HISS gives monoclinic Ga2AlCu3O6 (space group C2/m) a cell volume per atom of 10.5 Å^3/atom. LDA gives rhombohedral Ge3Bi2Se2Te4 (space group R3m) a heat of formation of -0.11 eV per atom. PBEsol gives triclinic WLu2Y4O12 (space group P-1) an ε(0) of 23.0. PBEsol predicts that tetragonal Cd4SnSe5 (space group I-4) ((001) in-plane biaxial strain of +1%) has a calculated bandgap of 1.25 eV. PBEsol gives trigonal ThNa2P2 (space group P-3m1) a heat of formation of -0.84 eV per atom. PET-MAD-S 1.6 (machine-learned potential) gives tetragonal In3PSb2 (space group I-4m2) a bulk modulus B of 49 GPa. LDA gives tetragonal RbLiS (space group P42/mmc) a calculated bandgap of 1.43 eV. r2SCAN predicts that cubic W3Ti (space group Fm-3m) has a lattice parameter a of 6.328 angstrom, a mass density of 15.71 g/cm3 and a mean NN distance of 2.740 angstrom.